Calculated properties

With WC, we obtain for Sn3AgEu (I4mm) a computed energy gap of 0.00 eV.
Calculations on Pd2PtMg3 (P4/mmm) with GGA-PBEsol yield a computed energy gap of 0.00 eV.
Calculations on Rb4ZnAs2 (R-3m) with LDA+SOC yield a computed energy gap of 0.40 eV.
With HSE, we obtain for La2O3 (R-3c) a computed energy gap of 5.24 eV. As measured, La2O3 (P-3m1) has a band gap of 6.0 eV.
With r2SCANh, we obtain for LaCsSSe (R3m) a computed energy gap of 3.15 eV.
With HSE, we obtain for Li3Ag2AuAt6 (P31m) a computed energy gap of 1.79 eV.
Calculations on Mg2Si (Fm-3m) ((001)-plane biaxial strain: +2%) with HSE yield a computed energy gap of 0.45 eV. Measurements on unstrained Mg2Si (antifluorite, Fm-3m) find a band gap of 0.77 eV (0 K).
Calculations on ZrSrSO6 (P312) (+1.2% [11-20]/[0001] shear strain) with DD-r2SCANH yield a computed energy gap of 5.41 eV.